According to DD-RSH-CAM, Bi on the Se site in 2H-WSe2 (remark: spin-orbit coupling matters here, and is left out; this method missed its lab check) has an acceptor ionization energy (0/-) of 0.29 eV and a (0/-) charge transition level below the CBM of 1.22 eV.
At the HSE06 on r2SCAN geometries level, an In atom (bonded to 6 O; 3.96 Å from the defect) at an O vacancy holding one H (charge +1; as H on metal; the missing O was bonded to 1 In and 2 Ga; nearest metals Ga at 1.7 Å, Ga at 1.9 Å, In at 2.2 Å, Ga at 3.4 Å and In at 3.4 Å) in amorphous indium gallium zinc oxide with an atomic ratio of In:Ga:Zn = 1:4:1 (remark: such values missed their lab check, which had only other elements; a learned potential made the glass) shows a ¹¹⁵In quadrupolar coupling constant C_Q of -137 MHz.